Relaxed structures from a DFT study of these cases:
- tris(tert-butoxy)(hydroxy)silane adsorbed on a full inhibitor layer of butanethiol (bound by BuSH → C4H9S* + ½ H2; 5.7 per nm²) on bare Ru(0001)
- the reaction Si(OH)(OtBu)3 → C12H27O4Si* + H* (by O-H scission; Si(OH)(OtBu)3 = tris(tert-butoxy)(hydroxy)silane) at a full inhibitor layer of butanethiol (bound by BuSH → C4H9S* + ½ H2; 5.7 per nm²) on bare Ru(0001)
- the reaction Si(OH)(OtBu)3 → Si(OH)(OtBu)2* + OtBu* (Si(OH)(OtBu)3 = tris(tert-butoxy)(hydroxy)silane) at a full inhibitor layer of butanethiol (bound by BuSH → C4H9S* + ½ H2; 5.7 per nm²) on bare Ru(0001)
- the reaction [C4H9S]* + Si(OH)(OtBu)3 → OH* + [C4H9S]Si(OtBu)3 (Si(OH)(OtBu)3 = tris(tert-butoxy)(hydroxy)silane) at a full inhibitor layer of butanethiol (bound by BuSH → C4H9S* + ½ H2; 5.7 per nm²) on bare Ru(0001)
- tris(tert-butoxy)(hydroxy)silane adsorbed on a full inhibitor layer of butanethiol (bound by BuSH → C4H9S* + ½ H2; 5.7 per nm²), less one molecule per cell, on bare Ru(0001)
- the reaction Si(OH)(OtBu)3 → C12H27O4Si* + H* (by O-H scission; Si(OH)(OtBu)3 = tris(tert-butoxy)(hydroxy)silane) at a full inhibitor layer of butanethiol (bound by BuSH → C4H9S* + ½ H2; 5.7 per nm²), less one molecule per cell, on bare Ru(0001)
- the reaction Si(OH)(OtBu)3 → Si(OH)(OtBu)2* + OtBu* (Si(OH)(OtBu)3 = tris(tert-butoxy)(hydroxy)silane) at a full inhibitor layer of butanethiol (bound by BuSH → C4H9S* + ½ H2; 5.7 per nm²), less one molecule per cell, on bare Ru(0001)
- the reaction [C4H9S]* + Si(OH)(OtBu)3 → OH* + [C4H9S]Si(OtBu)3 (Si(OH)(OtBu)3 = tris(tert-butoxy)(hydroxy)silane) at a full inhibitor layer of butanethiol (bound by BuSH → C4H9S* + ½ H2; 5.7 per nm²), less one molecule per cell, on bare Ru(0001)

They can include metastable forms and reference structures, such as a clean host or a free molecule. Learned potentials proposed many of the starting structures, and made any amorphous part.

A slab (C48H109O4Ru100S9Si), relaxed in r2SCAN+rVV10 with the first 50 atoms held:
271
Lattice="13.485 0 0 -6.7425 11.6784 0 0 0 32.5" pbc="T T F"
Ru 0 1.557 6
Ru 2.697 1.557 6
Ru 5.394 1.557 6
Ru 8.091 1.557 6
Ru 10.788 1.557 6
Ru -1.349 3.893 6
Ru 1.348 3.893 6
Ru 4.045 3.893 6
Ru 6.742 3.893 6
Ru 9.439 3.893 6
Ru -2.697 6.229 6
Ru 0 6.229 6
Ru 2.697 6.229 6
Ru 5.394 6.229 6
Ru 8.091 6.229 6
Ru -4.046 8.564 6
Ru -1.349 8.564 6
Ru 1.348 8.564 6
Ru 4.045 8.564 6
Ru 6.742 8.564 6
Ru -5.394 10.9 6
Ru -2.697 10.9 6
Ru 0 10.9 6
Ru 2.697 10.9 6
Ru 5.394 10.9 6
Ru 1.348 0.779 8.126
Ru 4.045 0.779 8.126
Ru 6.742 0.779 8.126
Ru 9.439 0.779 8.126
Ru 12.136 0.779 8.126
Ru 0 3.114 8.126
Ru 2.697 3.114 8.126
Ru 5.394 3.114 8.126
Ru 8.091 3.114 8.126
Ru 10.788 3.114 8.126
Ru -1.349 5.45 8.126
Ru 1.348 5.45 8.126
Ru 4.045 5.45 8.126
Ru 6.742 5.45 8.126
Ru 9.439 5.45 8.126
Ru -2.697 7.786 8.126
Ru 0 7.786 8.126
Ru 2.697 7.786 8.126
Ru 5.394 7.786 8.126
Ru 8.091 7.786 8.126
Ru -4.046 10.121 8.126
Ru -1.349 10.121 8.126
Ru 1.348 10.121 8.126
Ru 4.045 10.121 8.126
Ru 6.742 10.121 8.126
Ru 5.388 1.556 10.238
Ru 8.087 1.552 10.238
Ru 10.784 1.559 10.238
Ru -1.358 3.894 10.249
Ru 6.735 3.898 10.245
Ru -2.702 6.234 10.232
Ru -0.008 6.222 10.231
Ru 8.09 6.23 10.242
Ru -4.051 8.569 10.24
Ru -1.347 8.558 10.242
Ru 1.354 8.556 10.246
Ru 4.051 8.564 10.233
Ru -2.707 10.902 10.24
Ru 0.002 10.905 10.244
Ru 2.702 10.9 10.23
Ru 0.009 1.554 10.258
Ru 2.691 1.568 10.251
Ru 1.356 3.883 10.251
Ru 4.041 3.893 10.257
Ru 9.444 3.896 10.252
Ru 2.697 6.229 10.257
Ru 5.399 6.239 10.252
Ru 6.737 8.571 10.268
Ru -5.392 10.903 10.265
Ru 5.399 10.9 10.257
Ru 1.352 0.784 12.344
Ru 4.055 0.775 12.295
Ru 6.77 0.774 12.314
Ru 9.433 0.768 12.29
Ru 12.127 0.781 12.315
Ru -0.007 3.136 12.318
Ru 5.398 3.096 12.314
Ru 8.073 3.149 12.296
Ru 10.776 3.114 12.318
Ru -1.337 5.439 12.303
Ru 4.047 5.423 12.317
Ru 9.41 5.434 12.325
Ru 1.333 5.477 12.296
Ru 6.752 5.464 12.282
Ru -2.68 7.745 12.309
Ru 0.007 7.794 12.315
Ru 2.699 7.77 12.319
Ru 5.43 7.769 12.347
Ru 8.087 7.776 12.319
Ru -4.019 10.121 12.327
Ru -1.338 10.117 12.3
Ru 1.343 10.133 12.309
Ru 4.043 10.116 12.311
Ru 2.686 3.146 12.354
Ru 6.749 10.174 12.351
S -4.025 8.487 14.023
S 4.022 8.566 14.008
S 0.022 9.321 14.038
S 5.369 1.498 14.056
S 10.655 1.561 14.065
S -0.166 4.612 14.123
S 3.59 4.293 14.298
S 8.505 4.393 14.26
S -5.867 11.317 14.32
H 6.22 4.622 15.096
H 7.072 6.176 15.126
H 2.064 5.987 15.228
H -0.08 1.626 15.317
H -2.222 4.263 15.292
C 7.168 5.108 15.345
H 8.666 1.354 15.376
H 3.498 1.631 15.498
C -0.052 0.58 15.627
C 9.719 1.231 15.642
C -1.213 4.49 15.637
C 2.835 5.326 15.633
H 12.408 0.204 15.654
C 4.503 1.235 15.669
H 4.428 0.148 15.776
H 9.912 0.172 15.834
C -4.53 8.198 15.77
H 7.884 8.413 15.775
C 3.841 8.842 15.817
H -1.59 6.58 15.88
H 9.106 7.126 15.928
C 0.166 9.122 15.855
H 3.213 9.732 15.901
H 5.763 9.766 15.906
H 3.685 5.934 15.963
H 0.979 8.41 16.015
H -0.248 11.205 16.049
H -0.826 3.637 16.202
H 3.293 7.986 16.212
H -0.769 8.65 16.166
H 5.743 8.093 16.422
H 1.407 10.787 16.402
H 1.37 4.012 16.491
C -1.155 5.757 16.462
C 5.188 9.035 16.481
C 0.375 10.458 16.546
H 9.866 3.138 16.593
H -0.108 6.024 16.648
H -3.926 10.096 16.555
H 5.186 2.985 16.691
C 5.184 1.9 16.846
C 10.125 2.098 16.81
C 2.331 4.459 16.771
C 7.569 4.855 16.791
H -2.731 8.823 16.771
C -3.804 9.036 16.8
H 1.671 0.779 16.897
H 6.236 1.593 16.9
H 11.209 2.064 16.941
H 3.02 3.621 16.918
H 8.61 5.166 16.935
C 0.648 0.388 16.963
H 7.545 3.778 16.992
H -5.994 10.994 17.169
H -2.966 5.587 17.614
H 6.728 6.662 17.565
H 5.65 5.284 17.677
C -1.886 5.587 17.793
C 6.697 5.592 17.797
H -0.138 2.138 17.935
H 1.621 6.134 17.937
C 5.044 9.475 17.936
H 8.357 1.703 17.976
C 0.04 10.404 18.033
H 4.404 10.367 17.973
H 12.363 0.702 18.143
C -0.086 1.059 18.12
C 9.445 1.667 18.108
H 3.41 1.79 18.054
C 2.203 5.215 18.092
H -1.009 10.109 18.144
C 4.476 1.552 18.152
H -1.654 4.6 18.209
C -4.359 8.747 18.195
H 8.038 8.887 18.175
H 4.528 0.47 18.308
H 9.688 0.616 18.319
H 6.018 9.792 18.323
H 3.2 5.542 18.413
H -4.199 7.689 18.432
H -1.657 7.659 18.403
H 3.526 8.019 18.445
H 0.895 8.446 18.4
H 0.12 11.411 18.458
C -1.525 6.656 18.815
C 4.474 8.394 18.841
C 0.926 9.454 18.825
H 1.966 9.793 18.817
H 0.547 4.08 18.906
H 5.152 7.541 18.907
H 9.621 3.592 19.08
H -0.48 6.562 19.123
H -3.908 10.679 19.058
H 4.943 3.363 19.245
C 1.562 4.374 19.187
C 7.154 5.375 19.233
C 9.856 2.544 19.283
H 2.134 3.456 19.35
C -3.756 9.622 19.284
C 5.05 2.281 19.357
H 8.171 5.751 19.375
H -2.681 9.454 19.38
C 0.559 0.8 19.474
H 1.605 1.115 19.483
H 6.116 2.064 19.476
H 10.933 2.475 19.462
H 7.157 4.313 19.49
H -2.144 6.58 19.713
H -6.208 11.413 19.72
H 4.293 8.772 19.847
H 6.507 5.889 19.949
H 0.605 9.388 19.867
H 2.243 7.531 20.02
H 1.514 4.916 20.131
H 9.344 2.256 20.203
H 0.043 1.338 20.273
H 4.546 1.99 20.282
H -4.208 9.418 20.257
H 4.184 11.456 20.51
H 1.698 11.624 20.697
O 2.255 7.125 20.891
H -1.728 8.388 21.467
H -0.357 6.286 21.619
H 4.841 7.168 21.632
C 4.26 11.458 21.6
O 2.957 9.494 21.675
C 1.762 11.586 21.787
H 11.121 0.812 21.935
H 5.15 10.892 21.883
H 3.341 5.176 22.033
H 8.533 0.931 22.167
Si 2.165 8.161 22.153
C 3.015 10.829 22.213
H 0.871 11.091 22.172
O 0.653 8.61 22.53
C -1.704 8.488 22.554
C -0.352 6.388 22.705
C 5.109 7.175 22.69
H 6.019 6.584 22.815
H -1.738 9.55 22.803
H -2.591 8.003 22.967
H 5.32 8.204 22.988
C 3.649 5.173 23.079
H -1.208 5.843 23.109
H 0.559 5.929 23.094
C -0.435 7.856 23.107
H 4.519 4.521 23.187
O 2.795 7.399 23.442
C 3.987 6.587 23.539
H 2.837 4.765 23.684
C 3.126 10.773 23.732
H 4.002 10.194 24.029
H 9.962 0.102 24.143
H 2.24 10.305 24.166
C -0.354 8.012 24.62
H -0.406 9.069 24.89
C 4.366 6.601 25.013
H 0.588 7.604 24.988
H -1.179 7.489 25.106
H 5.247 5.982 25.189
H 4.584 7.62 25.337
H 3.542 6.217 25.615

A slab (C48H109O4Ru100S9Si), relaxed in r2SCAN+rVV10 with the first 50 atoms held:
271
Lattice="13.485 0 0 -6.7425 11.6784 0 0 0 32.5" pbc="T T F"
Ru 0 1.557 6
Ru 2.697 1.557 6
Ru 5.394 1.557 6
Ru 8.091 1.557 6
Ru 10.788 1.557 6
Ru -1.349 3.893 6
Ru 1.348 3.893 6
Ru 4.045 3.893 6
Ru 6.742 3.893 6
Ru 9.439 3.893 6
Ru -2.697 6.229 6
Ru 0 6.229 6
Ru 2.697 6.229 6
Ru 5.394 6.229 6
Ru 8.091 6.229 6
Ru -4.046 8.564 6
Ru -1.349 8.564 6
Ru 1.348 8.564 6
Ru 4.045 8.564 6
Ru 6.742 8.564 6
Ru -5.394 10.9 6
Ru -2.697 10.9 6
Ru 0 10.9 6
Ru 2.697 10.9 6
Ru 5.394 10.9 6
Ru 1.348 0.779 8.126
Ru 4.045 0.779 8.126
Ru 6.742 0.779 8.126
Ru 9.439 0.779 8.126
Ru 12.136 0.779 8.126
Ru 0 3.114 8.126
Ru 2.697 3.114 8.126
Ru 5.394 3.114 8.126
Ru 8.091 3.114 8.126
Ru 10.788 3.114 8.126
Ru -1.349 5.45 8.126
Ru 1.348 5.45 8.126
Ru 4.045 5.45 8.126
Ru 6.742 5.45 8.126
Ru 9.439 5.45 8.126
Ru -2.697 7.786 8.126
Ru 0 7.786 8.126
Ru 2.697 7.786 8.126
Ru 5.394 7.786 8.126
Ru 8.091 7.786 8.126
Ru -4.046 10.121 8.126
Ru -1.349 10.121 8.126
Ru 1.348 10.121 8.126
Ru 4.045 10.121 8.126
Ru 6.742 10.121 8.126
Ru 5.388 1.557 10.236
Ru 8.089 1.552 10.24
Ru 10.782 1.56 10.239
Ru -1.359 3.894 10.249
Ru 1.359 3.881 10.25
Ru 6.735 3.899 10.246
Ru -2.702 6.234 10.233
Ru -0.009 6.223 10.23
Ru 8.09 6.23 10.242
Ru -4.051 8.571 10.239
Ru -1.345 8.556 10.242
Ru 1.354 8.554 10.248
Ru 4.053 8.565 10.235
Ru -2.707 10.902 10.238
Ru 0.006 10.905 10.244
Ru 2.703 10.901 10.233
Ru 0.011 1.556 10.258
Ru 2.691 1.569 10.25
Ru 4.041 3.892 10.255
Ru 9.447 3.896 10.252
Ru 2.697 6.231 10.257
Ru 5.399 6.241 10.253
Ru 6.737 8.573 10.271
Ru -5.39 10.903 10.265
Ru 5.4 10.899 10.256
Ru 1.355 0.785 12.341
Ru 4.058 0.774 12.292
Ru 6.772 0.774 12.314
Ru 9.434 0.768 12.294
Ru 12.127 0.781 12.313
Ru -0.005 3.139 12.317
Ru 5.399 3.096 12.312
Ru 10.776 3.113 12.321
Ru 8.075 3.154 12.299
Ru -1.338 5.439 12.304
Ru 4.046 5.421 12.316
Ru 9.41 5.434 12.326
Ru 1.333 5.478 12.293
Ru 6.752 5.468 12.28
Ru -2.678 7.747 12.308
Ru 0.007 7.793 12.317
Ru 2.702 7.769 12.322
Ru 8.09 7.775 12.319
Ru -4.018 10.123 12.327
Ru -1.338 10.118 12.297
Ru 1.345 10.131 12.311
Ru 4.047 10.116 12.314
Ru 2.686 3.145 12.355
Ru 5.429 7.769 12.351
Ru 6.75 10.179 12.354
S -4.023 8.49 14.02
S 4.024 8.565 14.018
S 0.019 9.318 14.038
S 5.373 1.496 14.052
S 10.658 1.561 14.073
S -0.166 4.613 14.121
S 3.584 4.291 14.297
S 8.496 4.4 14.273
S -5.851 11.344 14.328
H 6.183 4.587 15.019
H 6.988 6.165 15.06
H 2.053 5.977 15.236
H 0.031 1.719 15.265
H -2.212 4.224 15.292
C 7.106 5.103 15.298
H 8.651 1.313 15.355
H 3.507 1.654 15.495
C 0.011 0.684 15.611
C 9.702 1.222 15.639
C -1.207 4.469 15.636
C 2.838 5.329 15.633
H 4.375 0.127 15.723
H 12.455 0.361 15.654
C 4.495 1.213 15.653
H 9.922 0.171 15.85
C -4.543 8.179 15.758
H 7.866 8.366 15.75
C 3.851 8.859 15.829
H 5.65 9.999 15.834
H 3.688 5.949 15.938
H -1.626 6.549 15.887
H 9.119 7.11 15.911
C 0.165 9.07 15.85
H 3.124 9.672 15.905
H 1.004 8.385 15.99
H -0.753 8.556 16.145
H -0.382 11.105 16.141
H -0.804 3.621 16.198
H 3.413 7.956 16.259
H 5.847 8.363 16.413
H 1.319 10.802 16.384
H 9.792 3.151 16.549
H 1.409 4.007 16.541
C -1.173 5.734 16.465
C 5.18 9.231 16.452
H -3.986 10.091 16.545
C 0.322 10.393 16.576
H 5.221 2.903 16.739
H -0.131 6.021 16.651
C 5.204 1.813 16.847
C 10.065 2.122 16.798
C 2.368 4.475 16.796
C 7.427 4.889 16.768
H -2.776 8.839 16.798
C -3.854 9.034 16.8
H 1.73 0.884 16.889
H 6.251 1.488 16.871
C 0.703 0.505 16.953
H 11.146 2.114 16.955
H 3.074 3.651 16.95
H 7.545 3.817 16.963
H 8.392 5.353 17.008
H -5.95 11.113 17.175
H 6.163 6.503 17.406
H 5.41 4.93 17.517
H -2.978 5.5 17.615
C 6.354 5.461 17.686
C -1.898 5.543 17.796
H 8.276 1.71 17.925
H -0.061 2.279 17.901
H 1.634 6.157 17.934
C 5.023 9.71 17.895
H 4.239 10.478 17.927
H 12.407 0.866 18.102
C -0.035 1.2 18.094
C 4.509 1.415 18.147
H 3.449 1.683 18.08
C 9.361 1.71 18.088
C 2.25 5.263 18.099
H 7.956 8.886 18.135
C 0.076 10.275 18.077
H 4.538 0.325 18.243
H -1.629 4.568 18.217
C -4.441 8.744 18.181
H -0.947 9.919 18.239
H 5.941 10.209 18.215
H 9.627 0.674 18.34
H 3.245 5.628 18.382
H -1.763 7.625 18.399
H -4.287 7.685 18.421
H 1.04 8.352 18.356
H 3.885 7.968 18.512
H 0.125 11.274 18.525
H 2.075 9.74 18.727
C -1.576 6.63 18.811
C 1.053 9.356 18.793
C 4.706 8.593 18.876
H 9.452 3.669 19.004
H 0.648 4.116 19.004
H 5.57 7.938 19.007
H -0.522 6.589 19.101
H -4.009 10.676 19.057
C 9.711 2.635 19.246
C 1.667 4.435 19.236
C 6.744 5.385 19.157
H 5.003 3.153 19.342
C -3.86 9.618 19.282
C 5.117 2.067 19.38
H 2.264 3.532 19.397
H 7.009 4.363 19.438
H 7.612 6.018 19.362
H -2.787 9.452 19.397
C 0.579 0.935 19.462
H 1.633 1.221 19.489
H 6.187 1.849 19.457
H 10.784 2.604 19.458
H -2.176 6.527 19.718
H -6.223 11.552 19.717
H 5.931 5.71 19.811
H 4.427 8.986 19.854
H 0.796 9.265 19.851
H 2.472 7.561 20.027
H 0.063 1.495 20.246
H 9.181 2.36 20.159
H 1.648 4.998 20.17
H -4.33 9.411 20.247
H 4.64 1.713 20.297
H 4.174 11.625 20.485
H 1.677 11.639 20.576
O 2.513 7.186 20.911
H -1.589 8.343 21.384
H -0.16 6.276 21.505
C 4.206 11.663 21.577
H 5.059 7.415 21.715
O 3.038 9.617 21.655
C 1.698 11.623 21.668
H 10.982 1.031 21.885
H 5.12 11.168 21.911
H 8.38 0.974 22.029
H 0.828 11.072 22.026
H 3.679 5.338 22.131
Si 2.318 8.246 22.141
C 2.983 10.966 22.16
C -1.58 8.412 22.473
O 0.77 8.612 22.461
C -0.155 6.357 22.593
C 5.296 7.464 22.78
H -1.656 9.464 22.753
H 6.239 6.939 22.943
H -2.452 7.883 22.863
H -0.986 5.77 22.988
H 0.776 5.926 22.967
C -0.293 7.813 23.022
H 5.431 8.512 23.057
C 3.957 5.381 23.185
H 4.861 4.787 23.333
O 2.952 7.555 23.465
C 4.192 6.825 23.615
C 3.038 10.954 23.683
H 3.154 4.939 23.778
H 3.94 10.445 24.029
H 9.788 0.296 24.069
H 2.17 10.436 24.097
C -0.227 7.944 24.539
H -0.313 8.994 24.827
H 0.724 7.558 24.908
H -1.041 7.388 25.008
C 4.528 6.903 25.097
H 5.442 6.347 25.314
H 4.671 7.942 25.397
H 3.714 6.482 25.688

A slab (C44H100O4Ru100S8Si), relaxed in r2SCAN+rVV10 with the first 50 atoms held:
257
Lattice="13.485 0 0 -6.7425 11.6784 0 0 0 32.5" pbc="T T F"
Ru 0 1.557 6
Ru 2.697 1.557 6
Ru 5.394 1.557 6
Ru 8.091 1.557 6
Ru 10.788 1.557 6
Ru -1.349 3.893 6
Ru 1.348 3.893 6
Ru 4.045 3.893 6
Ru 6.742 3.893 6
Ru 9.439 3.893 6
Ru -2.697 6.229 6
Ru 0 6.229 6
Ru 2.697 6.229 6
Ru 5.394 6.229 6
Ru 8.091 6.229 6
Ru -4.046 8.564 6
Ru -1.349 8.564 6
Ru 1.348 8.564 6
Ru 4.045 8.564 6
Ru 6.742 8.564 6
Ru -5.394 10.9 6
Ru -2.697 10.9 6
Ru 0 10.9 6
Ru 2.697 10.9 6
Ru 5.394 10.9 6
Ru 1.348 0.779 8.126
Ru 4.045 0.779 8.126
Ru 6.742 0.779 8.126
Ru 9.439 0.779 8.126
Ru 12.136 0.779 8.126
Ru 0 3.114 8.126
Ru 2.697 3.114 8.126
Ru 5.394 3.114 8.126
Ru 8.091 3.114 8.126
Ru 10.788 3.114 8.126
Ru -1.349 5.45 8.126
Ru 1.348 5.45 8.126
Ru 4.045 5.45 8.126
Ru 6.742 5.45 8.126
Ru 9.439 5.45 8.126
Ru -2.697 7.786 8.126
Ru 0 7.786 8.126
Ru 2.697 7.786 8.126
Ru 5.394 7.786 8.126
Ru 8.091 7.786 8.126
Ru -4.046 10.121 8.126
Ru -1.349 10.121 8.126
Ru 1.348 10.121 8.126
Ru 4.045 10.121 8.126
Ru 6.742 10.121 8.126
Ru 5.388 1.558 10.238
Ru 8.093 1.554 10.244
Ru 10.789 1.558 10.234
Ru -1.358 3.891 10.244
Ru 6.738 3.899 10.247
Ru -2.706 6.242 10.23
Ru -0.005 6.224 10.231
Ru 5.399 6.234 10.248
Ru -4.047 8.57 10.237
Ru 4.052 8.563 10.231
Ru -2.7 10.906 10.238
Ru 0.003 10.906 10.249
Ru 2.704 10.904 10.235
Ru 0.006 1.545 10.257
Ru 2.685 1.56 10.256
Ru 1.358 3.884 10.253
Ru 4.042 3.889 10.258
Ru 9.445 3.896 10.254
Ru 2.697 6.227 10.262
Ru 8.094 6.232 10.252
Ru -1.357 8.559 10.257
Ru 1.354 8.557 10.251
Ru 6.745 8.565 10.258
Ru -5.389 10.908 10.25
Ru 5.395 10.901 10.263
Ru 1.351 0.775 12.302
Ru 4.028 0.768 12.319
Ru 6.784 0.779 12.315
Ru 9.455 0.767 12.307
Ru 0.009 3.116 12.317
Ru 5.409 3.103 12.318
Ru 10.788 3.099 12.324
Ru 8.087 3.158 12.311
Ru -1.352 5.448 12.292
Ru 4.042 5.417 12.324
Ru 9.426 5.425 12.321
Ru 1.326 5.469 12.306
Ru 6.743 5.466 12.281
Ru -2.698 7.765 12.328
Ru 0.001 7.8 12.321
Ru 2.696 7.765 12.32
Ru 5.433 7.765 12.335
Ru 8.069 7.791 12.335
Ru -4.042 10.142 12.312
Ru -1.34 10.116 12.308
Ru 1.344 10.133 12.317
Ru 4.048 10.12 12.314
Ru 6.761 10.161 12.287
Ru 12.182 0.746 12.352
Ru 2.696 3.137 12.364
S 5.382 1.502 14.033
S 4.06 8.55 13.991
S 10.737 1.544 14.08
S -0.168 4.626 14.065
S -4.086 8.629 14.062
S 0.016 9.325 14.053
S 3.56 4.282 14.316
S 8.647 4.372 14.275
H 7.013 6.164 14.744
H -4.26 11.394 14.994
H -5.846 10.699 15.115
H 2.293 6.167 15.205
C 7.354 5.26 15.268
H 8.75 1.538 15.391
H -1.981 4.026 15.437
H 6.503 4.584 15.374
H 5.098 10.678 15.434
C 9.772 1.244 15.646
C 2.582 5.189 15.598
C -4.89 10.777 15.648
C 4.709 1.383 15.748
H 3.715 1.829 15.668
C -1.019 4.473 15.686
H -1.78 6.468 15.732
H 9.802 0.159 15.765
H 1.677 4.609 15.78
C 4.09 8.831 15.803
C -4.269 9.401 15.758
H 4.598 0.311 15.938
C 0.089 9.111 15.881
H 1.557 1.793 16.089
H 0.834 8.331 16.06
H 3.079 9.167 16.054
H 6.128 9.425 16.103
H -0.188 11.211 16.114
H -0.007 1.026 16.232
H -0.892 8.72 16.165
H -3.255 9.436 16.171
C 5.129 9.871 16.176
H -0.436 3.766 16.285
H 4.268 7.859 16.267
C -1.181 5.81 16.376
H 8.842 6.28 16.423
H -4.873 8.709 16.354
H 1.448 10.688 16.396
H -0.201 6.286 16.494
H 5.614 3.14 16.564
C 7.985 5.617 16.603
H 4.369 5.764 16.643
C 0.403 10.42 16.581
C 0.951 1.158 16.744
H 10.287 3.051 16.661
H 6.562 1.679 16.805
C 5.54 2.075 16.806
C 10.288 1.978 16.865
C 3.405 5.295 16.867
C -5.108 11.491 16.977
H 11.326 1.694 17.074
H 8.393 4.705 17.059
H 6.56 7.151 17.113
H 3.637 4.289 17.236
H -4.149 11.639 17.489
H -2.821 5.176 17.61
C 7.016 6.269 17.58
H 2.542 7.114 17.618
C 4.888 10.431 17.573
H 3.855 10.789 17.629
H -5.709 10.855 17.642
H 0.779 1.708 17.674
C -1.843 5.649 17.741
H 5.509 11.32 17.709
H 6.197 5.572 17.782
H 8.411 2.102 17.888
H -2.632 7.664 17.903
C 2.685 6.082 17.957
C 9.418 1.724 18.094
H 1.679 5.668 18.096
C 0.131 10.384 18.084
C 4.913 1.899 18.188
H 3.877 2.261 18.161
H 9.309 0.646 18.262
H -0.914 10.095 18.252
H 4.847 0.83 18.417
H -1.249 4.958 18.352
C -2.012 6.97 18.479
H 0.955 8.414 18.514
H 4.554 8.524 18.547
H 0.235 11.399 18.482
H -1.046 7.453 18.648
H 8.465 7.416 18.706
H 6.196 9.148 18.731
C 5.141 9.434 18.69
H 2.1 9.734 18.729
C 7.695 6.661 18.884
C 1.052 9.447 18.855
H 5.761 3.685 19.082
H -0.041 0.291 19.215
H 10.065 3.464 19.214
H 4.448 6.463 19.166
C 9.974 2.383 19.35
C 5.683 2.614 19.289
H 8.184 5.796 19.344
C 3.436 6.069 19.282
H 6.699 2.222 19.378
H 1.88 3.315 19.467
H -2.489 6.827 19.45
H 10.965 1.987 19.589
H 0.133 3.045 19.641
H 6.99 7.072 19.61
H -2.964 10.69 19.647
H 3.526 5.051 19.666
H 4.875 9.855 19.659
H 0.83 9.462 19.925
H 2.93 6.67 20.041
O 13.054 0.473 20.074
C 1.002 3.542 20.077
H 0.834 4.621 20.052
H 9.328 2.208 20.213
H 5.195 2.496 20.259
H -3.993 8.555 20.412
H 3.822 0.424 20.718
C -2.833 11.016 20.681
H -1.831 10.73 21.011
O -5.186 10.761 21.021
H 4.24 11.45 21.238
Si 0.609 0.361 21.334
C -3.849 8.859 21.449
O 1.558 1.67 21.488
C 1.215 3.072 21.512
H 3.317 3.548 21.571
H 5.889 9.496 21.608
C -3.903 10.375 21.555
H -2.884 8.483 21.792
H -0.91 2.833 21.881
C 2.413 3.766 22.143
H -4.637 8.406 22.053
H 2.269 4.847 22.166
C -0.042 3.314 22.338
C 4.12 11.523 22.319
H -0.24 4.387 22.398
H 10.661 0.888 22.571
H 3.259 10.922 22.621
O 13.218 0.234 22.692
C 5.707 9.604 22.678
H 4.881 8.946 22.956
C -3.766 10.819 23.007
C 5.377 11.047 23.041
H 2.939 0.228 23.087
H 2.557 3.408 23.164
H 6.603 9.275 23.208
H 0.078 2.918 23.346
H -2.812 10.475 23.414
H -4.57 10.397 23.613
C 5.213 11.193 24.547
H 11.749 0.555 24.802
H 4.388 10.575 24.907
H 6.128 10.887 25.057
